* oxygen vacancy (V_O) close to the interface between amorphous Al2O3 and amorphous In3GaZn2O8, 0.6 Å into the amorphous In3GaZn2O8 from interface 2, total charge 0, reaction: the O vacancy + H2 → 2 H on its cations: RPBE (remark: one path at one site in one model; not checked against measurements) EIS − E(site⁰) − E(H2, gas) 0.91 eV
* an O vacancy near the interface of amorphous HfO2 on amorphous InGaZnO4, 0.5 Å into the amorphous InGaZnO4 from interface 2, total charge 0, reaction: the O vacancy + H2 → 2 H on its cations: r2SCAN (remark: one path at one site in one model; the H2 is bound to the site; the start is hardly a minimum; the reactants have a lower arrangement; not checked against measurements) EIS − E(site⁰) − E(H2, gas) 1.16 eV
* oxygen vacancy (V_O) close to the interface between amorphous Al2O3 and amorphous InGaZnO4, 5.1 Å into the amorphous Al2O3 from interface 2, total charge 0, reaction: the O vacancy + H2 → 2 H on its cations: HSE06 (remark: one path at one site in one model; not checked against measurements) EIS − E(site⁰) − E(H2, gas) 0.86 eV, energy at the top of the minimum-energy path relative to the unreacted neutral site and isolated H2 1.52 eV, ΔEFS vs. neutral site + H2(g) -0.22 eV
* O vacancy near the interface of nitrided SiO2 on Si(001), 1.2 Å into the amorphous SiO2 from interface 1, total charge 0, reaction: Si-Si + H2 → Si-H + H-Si: HSE06 (remark: one path at one site in one model; not checked against measurements) EIS − E(site⁰) − E(H2, gas) 0.07 eV, energy at the top of the minimum-energy path relative to the unreacted neutral site and isolated H2 2.43 eV, ΔEFS vs. neutral site + H2(g) 0.26 eV
* normal In-O bond near the amorphous SiO2/amorphous InGaZnO4 interface (model 2), 0.2 Å into the amorphous SiO2 from interface 2, total charge 0, reaction: In-O + H2 → In-H + H-O: RPBE (remark: one path at one site in one model; may include a change elsewhere in the stack; not checked against measurements) EIS − E(site⁰) − E(H2, gas) 0.19 eV, energy at the top of the minimum-energy path relative to the unreacted neutral site and isolated H2 1.40 eV, ΔEFS vs. neutral site + H2(g) 1.13 eV
* regular gallium-oxygen bond near the interface of amorphous Al2O3 on amorphous InGaZn4O7, 0.3 Å into the amorphous InGaZn4O7 from interface 1, total charge 0, reaction: Ga-O + H2 → Ga-H + H-O: RPBE (remark: one path at one site in one model; an end point may not be fully relaxed; not checked against measurements) EIS − E(site⁰) − E(H2, gas) 1.59 eV, energy at the top of the minimum-energy path relative to the unreacted neutral site and isolated H2 2.41 eV
* regular Al-O bond near the interface of a-Al2O3 deposited on bixbyite In2O3(001), 2.8 Å into the amorphous Al2O3 from interface 1, total charge 0, reaction: Al-O + H2 → Al-H + H-O: r2SCAN (remark: one path at one site in one model; the bonds that change differ from those named; not checked against measurements) EIS − E(site⁰) − E(H2, gas) 1.04 eV, energy at the top of the minimum-energy path relative to the unreacted neutral site and isolated H2 1.88 eV, ΔEFS vs. neutral site + H2(g) 1.26 eV
* oxygen vacancy (V_O) close to the interface between amorphous Al2O3 and amorphous InGa3Zn2O8, 2.6 Å into the amorphous InGa3Zn2O8 from interface 1, total charge 0, reaction: the O vacancy + H2 → 2 H on its cations: HISS (remark: one path at one site in one model; not checked against measurements) EIS − E(site⁰) − E(H2, gas) 0.36 eV, energy at the top of the minimum-energy path relative to the unreacted neutral site and isolated H2 1.53 eV, ΔEFS vs. neutral site + H2(g) 0.06 eV